DFT results

At the r2SCAN meta-GGA level, tetragonal Ce2SrPN5 (space group I4/mcm) shows a field gradient Vzz (Sr) of -5.22 ×10²¹ V/m², a field gradient's asymmetry (Sr) of 0.00, a quadrupole coupling size (Sr) of 38.5 MHz, a highest NQR line (Sr) of 6.42 MHz, a field gradient Vzz (P) of -1.55 ×10²¹ V/m² and a field gradient's asymmetry (P) of 0.00.
At the r2SCAN meta-GGA level, rhombohedral CdCs4F6 (space group R-3c) shows a field gradient Vzz (Cd) of 0.25 ×10²¹ V/m², a field gradient's asymmetry (Cd) of 0.00, a field gradient Vzz (F) of 4.84 ×10²¹ V/m² and a field gradient's asymmetry (F) of 0.13.
According to r2SCAN meta-GGA, triclinic TlC4O2F2 (space group P-1) has a field gradient Vzz (Tl) of -6.95 ×10²¹ V/m² and a field gradient's asymmetry (Tl) of 0.89.
At the r2SCAN+rVV10 level, tetragonal ordered Cs0.5K0.5BrF (space group I4mm) shows a field gradient Vzz (Cs) of 6.20 ×10²¹ V/m², a field gradient's asymmetry (Cs) of 0.00, a quadrupole coupling size (Cs) of 0.514 MHz, a highest NQR line (Cs) of 0.110 MHz, a field gradient Vzz (K) of -1.11 ×10²¹ V/m² and a field gradient's asymmetry (K) of 0.00.
According to r2SCAN meta-GGA, orthorhombic SnGa7In2 (space group Cmmm) has a field gradient Vzz (In) of -6.12 ×10²¹ V/m², a field gradient's asymmetry (In) of 0.29, a quadrupole coupling size (In) of 114 MHz, a highest NQR line (In) of 18.9 MHz, a field gradient Vzz (Sn) of 7.03 ×10²¹ V/m² and a field gradient's asymmetry (Sn) of 0.39.
According to r2SCAN meta-GGA, NiAs-type CuSn (space group P63/mmc) has a field gradient Vzz (Cu) of -3.32 ×10²¹ V/m², a field gradient's asymmetry (Cu) of 0.00, a quadrupole coupling size (Cu) of 17.7 MHz, a highest NQR line (Cu) of 8.83 MHz, a field gradient Vzz (Sn) of 7.11 ×10²¹ V/m² and a field gradient's asymmetry (Sn) of 0.00.
According to r2SCAN meta-GGA, BaZn3ScGaO7 (space group P63mc) has a field gradient Vzz (Ga) of 1.93 ×10²¹ V/m², a field gradient's asymmetry (Ga) of 0.00, a quadrupole coupling size (Ga) of 7.99 MHz and a highest NQR line (Ga) of 4.00 MHz.
According to r2SCAN+U, monoclinic CeTl2CsBr6 (space group P21/c) has a field gradient Vzz (Cs) of -6.23 ×10²¹ V/m², a field gradient's asymmetry (Cs) of 0.42, a quadrupole coupling size (Cs) of 0.517 MHz, a highest NQR line (Cs) of 0.109 MHz, a field gradient Vzz (Tl) of 3.64 ×10²¹ V/m² and a field gradient's asymmetry (Tl) of 0.25.
According to r2SCAN+rVV10, monoclinic Ba2PH (space group P21/c) has a field gradient Vzz (P) of 1.21 ×10²¹ V/m², a field gradient's asymmetry (P) of 0.35, a field gradient Vzz (H) of -0.079 ×10²¹ V/m², a field gradient's asymmetry (H) of 0.70, a quadrupole coupling size (H) of 0.0055 MHz and a highest NQR line (H) of 0.005 MHz.
According to r2SCAN meta-GGA, monoclinic Pd3FeMn (space group C2/m) has a field gradient Vzz (Mn) of -2.20 ×10²¹ V/m², a field gradient's asymmetry (Mn) of 0.26, a quadrupole coupling size (Mn) of 17.5 MHz, a highest NQR line (Mn) of 5.19 MHz, a field gradient Vzz (Fe) of -5.67 ×10²¹ V/m² and a field gradient's asymmetry (Fe) of 0.27.
At the r2SCAN meta-GGA level, trigonal Hf4Mg2CN (space group P-3m1) shows a field gradient Vzz (Mg) of -2.48 ×10²¹ V/m², a field gradient's asymmetry (Mg) of 0.00, a quadrupole coupling size (Mg) of 11.9 MHz, a highest NQR line (Mg) of 3.57 MHz, a field gradient Vzz (C) of 0.30 ×10²¹ V/m² and a field gradient's asymmetry (C) of 0.00.
According to r2SCAN+U, monoclinic U2Cs2O5F2 (space group C2/m) has a field gradient Vzz (Cs) of 2.46 ×10²¹ V/m², a field gradient's asymmetry (Cs) of 0.32, a quadrupole coupling size (Cs) of 0.204 MHz, a highest NQR line (Cs) of 0.043 MHz, a field gradient Vzz (F) of 3.32 ×10²¹ V/m² and a field gradient's asymmetry (F) of 0.22.